r2SCAN+U+rVV10 run on CsBiMnCl6 (P312, no. 149), (10-12) slab finished: surface energy = 0.20 J/m²
r2SCAN+rVV10 run on Tl2CdSnS4 (I-42m, no. 121) finished: volume = 25.3 Å³ per atom
r2SCAN meta-GGA run on TaNb12In3 (Pmmm, no. 47), (114) slab finished: work function = 3.96 eV
r2SCAN meta-GGA run on ThMg3 (P6_3/mmc, no. 194) finished: volume = 25.8 Å³ per atom